| compound | symmetry | case | functional | remark | axial ⁹¹Zr hyperfine coupling b (A∥ = a + 2b) [MHz] |
|---|---|---|---|---|---|
| monoclinic ZrO2 | P21/c | Ti on Zr's site next to a vacancy of O, charge 0, spin 1, on the O site with 3 Zr at a mean 2.09 Å, about C1 symmetry, nucleus: Zr with 6 O at 2.03 to 2.26 Å, 3.39 Å from the atom with the most spin | PBEsol on HSE06 geometries | hardly checked against measurements for such a metal; the isotropic part lacks core polarization | -4.62 |